- thermal ALD of CuAl2 on Al-terminated θ-CuAl2(001) from Cu(hfac)2, then AlH3(N(CH3)3), doses: 10 Pa for 2 s then 100 Pa for 10 s, with 5 s purges, hfac: hexafluoroacetylacetonate: a mean-field microkinetic model on RPBE//rev-vdW-DF2 (worse than guessing on published processes) (remark: this model missed its lab check; the precursor already loosens a ligand as it lands; the model has no sink for the precursor's carbon, so any that stays limits growth; saturation is unsure, as dense layers rebuild the surface; the cycles deposit an excess of the co-reactant's metal, with solid Al2O3 favoured; the co-reactant alone keeps depositing its own metal) net Al loading per cycle at T = 200 °C 420000 atoms/nm², net Cu loading per cycle at T = 200 °C 0.013 atoms/nm², net Al loading per cycle at T = 300 °C 910000 atoms/nm², net Cu loading per cycle at T = 300 °C 0.00 atoms/nm², net Al loading per cycle at T = 400 °C 500000 atoms/nm², net Cu loading per cycle at T = 400 °C 0.00 atoms/nm²
- thermal ALD of CoAl on Al/Co-terminated CoAl(110) from Co(iPr-amd)2, then AlH3(N(CH3)3), doses: 10 Pa for 2 s then 100 Pa for 10 s, with 5 s purges, iPr-amd: N,N'-diisopropylacetamidinate: a mean-field microkinetic model on RPBE//rev-vdW-DF2 (worse than guessing on published processes) (remark: this model missed its lab check; the precursor already loosens a ligand as it lands; the model has no sink for the precursor's carbon, so any that stays limits growth; the precursor may be bound too weakly, as this method favours another spin; the cycles deposit an excess of the co-reactant's metal; the co-reactant alone keeps depositing its own metal) net Al loading per cycle at T = 400 °C 1.1e+07 atoms/nm², net Co loading per cycle at T = 400 °C 0.00 atoms/nm²
- TiI4/Al(CH3)2Cl/H2 thermal ALD process for TiAl on Al-terminated γ-TiAl(110), doses: 10 Pa for 2 s then 100 Pa for 10 s then 100 Pa for 10 s, with 5 s purges: a mean-field microkinetic model on rev-vdW-DF2 (worse than guessing on published processes) (remark: this model missed its lab check; saturation is unsure, as dense layers rebuild the surface; no growth of TiAl, with solid C favoured; that may be false, as this functional puts deposition too far uphill; the co-reactant alone keeps depositing its own metal; not yet steady) net Al loading per cycle at T = 300 °C 0.56 atoms/nm², net Ti loading per cycle at T = 300 °C 0.00 atoms/nm²
- thermal ALD of RuAl on Al-terminated RuAl(100) from Ru(Me-amd)2(CO)2, then Al(C2H5)3, doses: 10 Pa for 2 s then 100 Pa for 10 s, with 5 s purges, Me-amd: N,N'-dimethylacetamidinate: a mean-field microkinetic model on RPBE//rev-vdW-DF2 (worse than guessing on published processes) (remark: this model missed its lab check; depends on steps whose barriers are unknown; growth from the precursor alone may be false; the precursor already loosens a ligand as it lands; the model has no sink for the precursor's carbon, so any that stays limits growth; no growth of RuAl; that may be false, as this functional puts deposition too far uphill) net Al loading per cycle at T = 100 °C 0.00 atoms/nm², net Ru loading per cycle at T = 100 °C 0.00 atoms/nm², net Al loading per cycle at T = 200 °C 0.00 atoms/nm², net Ru loading per cycle at T = 200 °C 0.00 atoms/nm², net Al loading per cycle at T = 300 °C 0.00 atoms/nm², net Ru loading per cycle at T = 300 °C 0.00 atoms/nm²
- thermal ALD of NiAl on Al/Ni-terminated NiAl(110) from Ni(EtCp)2, then Al(CH3)3, doses: 10 Pa for 2 s then 100 Pa for 10 s, with 5 s purges: a mean-field microkinetic model on rev-vdW-DF2 (worse than guessing on published processes) (remark: this model missed its lab check; growth from the precursor alone may be false; the model has no sink for the precursor's carbon, so any that stays limits growth; no growth of NiAl, with solid C favoured; that may be false, as this functional puts deposition too far uphill; not yet steady) net Al loading per cycle at T = 200 °C 0.0081 atoms/nm², net Ni loading per cycle at T = 200 °C 0.00 atoms/nm², net Al loading per cycle at T = 300 °C 0.016 atoms/nm², net Ni loading per cycle at T = 300 °C 0.00 atoms/nm²
- TiI4/AlH3(N(CH3)3) thermal ALD process for Al3Ti on Al-terminated Al3Ti(110), doses: 10 Pa for 2 s then 100 Pa for 10 s, with 5 s purges: a mean-field microkinetic model on rev-vdW-DF2 (worse than guessing on published processes) (remark: this model missed its lab check; some by-products' volatility is assumed; saturation is unsure, as dense layers rebuild the surface; the cycles deposit an excess of the co-reactant's metal; the co-reactant alone keeps depositing its own metal) net Al loading per cycle at T = 100 °C 930000 atoms/nm², net Ti loading per cycle at T = 100 °C 0.016 atoms/nm²
- TaCl<sub>5</sub>/Al(C<sub>2</sub>H<sub>5</sub>)<sub>3</sub> thermal ALD of Al<sub>3</sub>Ta (TaCl<sub>5</sub> dosed first) on Al-terminated Al<sub>3</sub>Ta(110), doses: 10 Pa for 2 s then 100 Pa for 10 s, with 5 s purges: a mean-field microkinetic model on rev-vdW-DF2 (worse than guessing on published processes) (remark: this model missed its lab check; saturation is unsure, as dense layers rebuild the surface; by-products leave only because the model's crowding weakens their binding; growth; the amount may depend on the film's assumed reach; the co-reactant alone keeps depositing its own metal) net Al loading per cycle at T = 200 °C 9.0 atoms/nm², net Ta loading per cycle at T = 200 °C 3.0 atoms/nm²
- thermal ALD of Al3Sc on Al/Sc-terminated Al3Sc(111) from ScCp2Cl, then AlI3, then H2, doses: 10 Pa for 2 s then 100 Pa for 10 s then 100 Pa for 10 s, with 5 s purges: a mean-field microkinetic model on optB88-vdW//rev-vdW-DF2 (worse than guessing on published processes) (remark: this model missed its lab check; the model has no sink for the precursor's carbon, so any that stays limits growth; no growth of Al3Sc, with solid Sc4C3 favoured; that may be false, as this functional puts deposition too far uphill; not yet steady; the outcome rests on a by-product's vapour pressure, which is very unsure) net Al loading per cycle at T = 300 °C -0.16 atoms/nm², net Sc loading per cycle at T = 300 °C -0.044 atoms/nm²
- thermal ALD of IrAl on Al/Ir-terminated IrAl(110) from IrF6, then Al(CH3)3, then H2, doses: 10 Pa for 2 s then 100 Pa for 10 s then 100 Pa for 10 s, with 5 s purges: a mean-field microkinetic model on r²SCAN+rVV10//rev-vdW-DF2 (worse than guessing on published processes) (remark: this model missed its lab check; some by-products' volatility is assumed; saturation is unsure, as dense layers rebuild the surface; self-limited growth, off the film's composition, with solid AlF3 favoured) net Al loading per cycle at T = 200 °C 0.00 atoms/nm², net Ir loading per cycle at T = 200 °C 0.99 atoms/nm², net Al loading per cycle at T = 300 °C 0.00 atoms/nm², net Ir loading per cycle at T = 300 °C 1.3 atoms/nm²
- thermal ALD of RhAl on Al/Rh-terminated RhAl(110) from RhCp(CO)2, then AlH(CH3)2, doses: 10 Pa for 2 s then 100 Pa for 10 s, with 5 s purges: a mean-field microkinetic model on RPBE//rev-vdW-DF2 (worse than guessing on published processes) (remark: this model missed its lab check; the model has no sink for the precursor's carbon, so any that stays limits growth; no growth of RhAl, with solid C favoured; that may be false, as this functional puts deposition too far uphill) net Al loading per cycle at T = 100 °C 0.00 atoms/nm², net Rh loading per cycle at T = 100 °C 0.00 atoms/nm²